HSE06 ΔSCF on r2SCAN geometries gives a Ga atom (neighbours O at 1.82, 1.84 and 1.87 Å; H at 1.59 Å; nearest metal In at 2.87 Å; 1.59 Å from the defect) at an O vacancy holding one H (charge -1; as H on metal; the missing O was bonded to 1 In, 2 Ga and 1 Zn; nearest metals Ga at 1.8 Å, Ga at 2.1 Å, In at 2.3 Å, Zn at 2.4 Å and In at 3.7 Å) in amorphous InGaZnO4 (remark: not checked against measurements; a learned potential made the glass; metals trap two of the electrons, and in HSE06 such forms are almost never as stable as charge +1; without the cell's charged background, about 0.2 eV higher per unit of positive charge) a XPS chemical shift ΔE$_{b}$ of the Ga 2p level relative to its mean in the defect-free film of -0.32 eV.